1. scission of N(CH$_{3}$)$_{3}$* into CH$_{3}$N(CH$_{2}$)CH$_{3}$* and H* on the (100) face of the δ phase of Ni$_{2}$Si terminated by Ni (axes b < a < c): optB88-vdW//rev-vdW-DF2 (remark: the same calculation in rev-vdW-DF2 missed its lab check) barrier height from the adsorbed reactant to the transition state 1.18 eV, transition-state energy referenced to the vapor-phase reactant -0.39 eV
2. CsCl-type RuAl(110) with one surface Ru vacancy per cell, surface area per cell: 101 Å²: LAK + Boltzmann transport (remark: the same calculation in r2SCAN missed its lab check on pure metals) surface diffuseness 1 − p (0 = fully specular) 0.657, resistivity size-effect coefficient per surface, Δρ × t, thick-film limit, average over current directions 7.19 μΩ cm nm, surface-scattering contribution to the resistivity–thickness product per surface, thick-film limit, current along [001] 3.06 μΩ cm nm, surface-scattering contribution to the resistivity–thickness product per surface, thick-film limit, current along [1-10] 11.33 μΩ cm nm, defect cross-section for diffuse scattering 25.1 Å², surface-defect resistivity increase times thickness, referred to the clean surface, per 1 nm⁻² of defects 2.74 μΩ cm nm
3. CH$_{2}$NH adspecies on the Si termination of NbSi$_{2}$(10-12): r2SCAN+rVV10//rev-vdW-DF2 (remark: the same calculation in rev-vdW-DF2 missed its lab check on binding energies) harmonic Gibbs free energy of adsorption at 10 Pa and 200 °C -0.73 eV, harmonic Gibbs free energy of adsorption at 10 Pa and 300 °C -0.45 eV, harmonic Gibbs free energy of adsorption at 10 Pa and 400 °C -0.18 eV
4. wurtzite-phase Al$_{0.67}$Sc$_{0.33}$N (0001) layer between two grounded Ir-terminated IrAl (001) contacts, 8 cation layers, cation-ordered alloy with the minority species in zigzag chains, CsCl-structured IrAl strained into lattice match with the film, sharp-interface monodomain model: TASK on r2SCAN+rVV10 geometries (remark: the same calculation in HSE06 missed its lab check; the electrode is strained by up to 5.7%) n-type Schottky barrier with polarisation pointing away from the interface 2.18 eV, Φ$_{n}$ (P pointing toward the interface) 1.67 eV, depth of the valence-band maximum below the electrode Fermi level (P away from the interface) 1.64 eV, hole injection barrier at the electrode to which the polarization points 2.15 eV
5. amorphous 4:2:3 indium-gallium-zinc oxide, O atom (bonded to 3 In and 1 Zn; 2.51 Å from the defect) at interstitial H (charge -1; as H on metal; nearest metals Zn at 1.6 Å, In at 2.1 Å, In at 2.9 Å, In at 3.0 Å and In at 3.1 Å): r2SCAN (remark: such values missed their lab check; a learned potential made the glass; usually not the lowest form at this charge) electric quadrupole coupling constant C_Q of the O-17 nucleus -3.62 MHz, electric field gradient asymmetry parameter 0.54
6. bare Ru(0001), bis(ethylcyclopentadienyl)ruthenium adsorbed on a full inhibitor layer of butylamine (bound by BuNH2 → C4H10N* + ½ H2; 2.5 per nm²), 1.57 nm² cell: transition-state theory on rev-vdW-DF2//r2SCAN+rVV10 (remark: not checked against measurements; with estimated vibrations) Arrhenius activation energy E$_{a}$,des for desorption of the intact molecule, T = 250 °C 0.64 eV, log10[k$_{des}$,mol (s⁻¹)] at 150 °C 10.6, log10[k$_{des}$,mol (s⁻¹)] at 250 °C 12.0, log10[k$_{des}$,mol (s⁻¹)] at 350 °C 13.0
7. monoclinic hafnium oxide [P2$_{1}$/c], substitutional Be on the Hf site, spin magnetic moments of 0 and 1 μB in charge states 0 and -1, respectively, metastable in charge state 0: HSE06 (remark: it has rearranged away from the named sites; the same atoms are lower as another defect; one charge is never the lowest (negative U)) transition level ε(−/0) measured from the VBM 1.13 eV, transition level ε(−/0) measured down from the CBM 4.59 eV
8. amorphous oxide of In and Zn in the atomic ratio 5:1, In atom (with a share of the trapped electrons; neighbours O at 2.19, 2.20, 2.27, 2.40 and 2.57 Å; nearest metal In at 2.99 Å; 1.76 Å from the defect) at an O vacancy (charge 0; the missing O was bonded to 4 In; nearest metals In at 1.8 Å, In at 2.0 Å, In at 2.8 Å, In at 2.8 Å and In at 3.7 Å): HSE06 ΔSCF on r2SCAN geometries (remark: not checked against measurements; a learned potential made the glass; the structure isn't a minimum in HSE06; it may ionize in a larger cell; includes a lasting rearrangement of the glass) In 3d core-level shift (CLS) from the mean In binding energy in the pristine film -0.37 eV
9. wurtzite Al0.83Sc0.17N with Gd on 8.33% of the cation sites, stress-free, one quasi-random Al36Sc8Gd4N48 cell: r2SCAN (remark: the same calculation in HSE06 missed its lab check; 4f levels left out) calculated band gap (counting any defect levels) 3.71 eV
10. amorphous SiO$_{2}$ surface bearing 4.1 OH groups per nm², reaction [C2F3O2]* + Mo(CO)6 → [C2F3O2]Mo(CO)5* + CO at a full inhibitor layer of CF3COOH (bound by CF3COOH + OH* → C2O2F3* + H2O; 3.4 per nm²), at a gas pressure of 10 Pa, in a 1.45 nm² simulation cell: transition-state theory on r2SCAN+rVV10 (remark: not checked against measurements; an unconfirmed saddle; one patch of a glass that a learned potential made; the slab has a lower form; with estimated vibrations) log10 of net reaction events per site per second at 150 °C, disregarding competing reactions -10.1, log10 of net reaction events per site per second at 250 °C, disregarding competing reactions -8.1, log10 of net reaction events per site per second at 350 °C, disregarding competing reactions -6.8
11. cubic silver [Fm-3m], free-standing 2.37 nm thick (111) film, 10-layer slab: r2SCAN DOS at E$_{F}$ 0.269 states/(eV atom)
12. argutite (germanium dioxide), complex formed by an O vacancy and substitutional N on the O site, charge +2, spin 1/2, about C2v symmetry, nucleus: Ge with 5 O at 1.85 to 1.87 Å and 1 N at 2.11 Å, 2.11 Å from the atom with the most spin: r2SCAN on HSE06 geometries nuclear quadrupole coupling constant C$_{Q}$ of ⁷³Ge 18.8 MHz, atomic spin population (Voronoi partitioning) -0.007 electrons
13. Pca2_1 HfO$_{2}$:Zr (50% of cation sites) with the dopants placed in successive adjacent cation planes perpendicular to the polar phase's c axis, stress-free Hf$_{16}$Zr$_{16}$O$_{64}$ supercell, uniform polarization switching through the Pbcm phase, oxygen passing through the cation planes: PBEsol (remark: not checked against measurements) polarisation switching barrier 152.6 meV per formula unit, energy difference between the reversed and initial states at fixed dopant positions 0.0 meV per formula unit, P$_{s}$ = ΔP/2 along the c axis 67.0 μC/cm2
14. Ge(100)-(2×1) with one SH and one H coadsorbed on each dimer in a non-alternating arrangement along the row, surface S atom (bonded to Ge, and to Si of the adsorbate; accepting an H bond from S; 0.1 Å below the adsorbate-free surface's top heavy atom) beside the adsorbed product of the step S-H* + SiMe3(NMe2) → S-SiMe3* + HNMe2, coverage 0.78 × 10¹⁴ cm⁻²: PBEsol ΔSCF on r2SCAN+rVV10 geometries (remark: its lab check passed, but had no case like this; the product may have lower forms) S 2p3/2 XPS binding energy referred to the vacuum level of the surface before adsorption and calibrated to a single measured peak 166.59 eV
15. free-standing Hf$_{0.5}$Zr$_{0.5}$O$_{2}$ slab (parent phase: polar orthorhombic Pca21, orientation: (010), cation layers: 2), polarization along the c axis, alternating Hf/Zr layers, coverage of 2 H$_{2}$O per 27 Å² on each surface: one-shot HSE06 on r2SCAN+rVV10 orbitals and geometries (remark: not checked against measurements) energy with respect to the bulk monoclinic (P21/c) phase and isolated H$_{2}$O at 0 K 48.4 meV per cation, polymorph energy of the bulk from which the slab was cut, measured from the monoclinic (P21/c) bulk 66.1 meV per cation
16. amorphous InGaZnO4 of low density (5.53 g/cm³), O atom (neighbours Ga at 1.86 Å (which has 4 O), Zn at 1.98 Å (2 O), Zn at 2.01 Å (5 O), In at 2.30 Å (5 O); 3.09 Å from the defect) at an O vacancy (charge +1; the missing O was bonded to 2 In, 1 Ga and 1 Zn; nearest metals Zn at 1.7 Å, Ga at 1.9 Å, In at 2.3 Å, In at 2.7 Å and Zn at 3.8 Å): HSE06 on r2SCAN geometries (remark: not checked against measurements; a learned potential made the glass; this form is never the stable one in HSE06) isotropic hyperfine interaction constant of the ¹⁷O nucleus -38.5 MHz, principal value of A(¹⁷O) with the smallest magnitude -27.3 MHz, oxygen-17 principal hyperfine parameter A of intermediate magnitude -27.5 MHz, largest-magnitude principal value of the ¹⁷O hyperfine tensor -60.8 MHz